DFT results

monoclinic HfO2 (space group P21/c), Nb on Hf's site, charge 0, spin 1/2, about C1 symmetry, nucleus: O with 1 Nb at 2.00 Å and 2 Hf at 2.07 to 2.13 Å, 2.0 Å from the atom with the most spin; r2SCAN on HSE06 geometries (remark: in a test radical the isotropic part was over 25% off the all-electron value); isotropic ¹⁷O hyperfine coupling a 0.82 MHz; axial ¹⁷O hyperfine coupling b (A∥ = a + 2b) -3.46 MHz
baddeleyite (ZrO2), defect pair of a substitutional C impurity at the O site and a substitutional Ga impurity at the Zr site (C_O–Ga_Zr), charge 0, spin 1/2, on the O site with 3 Zr at a mean 2.09 Å, about C1 symmetry, nucleus: O with 3 Zr at 2.03 to 2.18 Å, 2.98 Å from the atom with the most spin; HSE06 hybrid DFT (remark: this charge is never the stable one); isotropic ¹⁷O hyperfine coupling a -6.80 MHz; axial ¹⁷O hyperfine coupling b (A∥ = a + 2b) -2.43 MHz; quadrupole coupling eQVzz/h of ¹⁷O 0.73 MHz; field-gradient asymmetry η 0.48; net spin on the atom (in its Voronoi cell) 0.019 electrons; net s spin on the atom (in its PAW sphere) 0.001 electrons
sapphire (Al2O3), defect pair of a substitutional Hf impurity at the Al site and a substitutional Hf impurity at the Al site (Hf_Al–Hf_Al), charge 0, spin 1, about Ci symmetry, nucleus: O with 2 Al at 1.77 to 1.86 Å and 2 Hf at 2.07 to 2.11 Å, 2.07 Å from the atom with the most spin, mean of 2 alike; PBEsol on HSE06 geometries (remark: the ground state is unsure); isotropic ¹⁷O hyperfine coupling a 3.18 MHz; axial ¹⁷O hyperfine coupling b (A∥ = a + 2b) 2.00 MHz; net spin on the atom (in its Voronoi cell) 0.111 electrons
HfZrO4 (space group Pc), N on O's site next to Ti on Hf's site, polar orthorhombic phase, Hf and Zr in alternate (001) planes, charge 0, spin 1/2, on the O site with 2 Hf and 1 Zr at a mean 2.11 Å, about C1 symmetry, nucleus: O with 2 Hf at 2.03 to 2.16 Å and 1 Zr at 2.16 Å, 2.69 Å from the atom with the most spin; r2SCAN on HSE06 geometries (remark: this charge is never the stable one; in a test radical the isotropic part was over 25% off the all-electron value); isotropic ¹⁷O hyperfine coupling a -14.6 MHz; axial ¹⁷O hyperfine coupling b (A∥ = a + 2b) -7.24 MHz
β-Ga2O3, defect pair of a substitutional Be impurity at the Ga site and a substitutional Sn impurity at the Ga site (Be_Ga–Sn_Ga), charge +1, spin 1/2, on the Ga site with 4 O at a mean 1.84 Å and the Ga site with 6 O at a mean 2.00 Å, about Cs symmetry, nucleus: O with 1 Be at 1.95 Å and 2 Ga at 2.10 Å, with the most spin; HSE06 hybrid DFT; isotropic ¹⁷O hyperfine coupling a -51.2 MHz; axial ¹⁷O hyperfine coupling b (A∥ = a + 2b) -133 MHz; quadrupole coupling eQVzz/h of ¹⁷O -14.3 MHz; field-gradient asymmetry η 0.05; net spin on the atom (in its Voronoi cell) 0.917 electrons; net s spin on the atom (in its PAW sphere) 0.013 electrons
HfSiO4 (space group I41/amd), defect pair of a substitutional B impurity at the Si site and an O-site vacancy (B_Si–V_O), charge 0, spin 1/2, about Cs symmetry, nucleus: O with 1 Si at 1.63 Å and 2 Hf at 2.10 to 2.26 Å, 2.1 Å from the atom with the most spin; r2SCAN on HSE06 geometries (remark: in a test radical the isotropic part was over 25% off the all-electron value); isotropic ¹⁷O hyperfine coupling a -27.1 MHz; axial ¹⁷O hyperfine coupling b (A∥ = a + 2b) -1.43 MHz
alpha-quartz SiO2, defect pair of a substitutional C impurity at the Si site and a Na interstitial (C_Si–Na_i), charge 0, spin 1/2, about C1 symmetry, nucleus: O with 1 C at 1.32 Å and 1 Si at 1.61 Å, 1.32 Å from the atom with the most spin; HSE06 hybrid DFT; isotropic ¹⁷O hyperfine coupling a -84.1 MHz; axial ¹⁷O hyperfine coupling b (A∥ = a + 2b) -14.9 MHz; quadrupole coupling eQVzz/h of ¹⁷O -10.3 MHz; field-gradient asymmetry η 0.16; net spin on the atom (in its Voronoi cell) 0.090 electrons; net s spin on the atom (in its PAW sphere) 0.009 electrons